the reaction CH2NC(CH3)NC* → CHNC(CH3)NC* + H* on Ru(0001) by rev-vdW-DF2 (remark: not checked against measurements) -> reaction energy E_rxn, non-interacting separate adsorbates -0.36 eV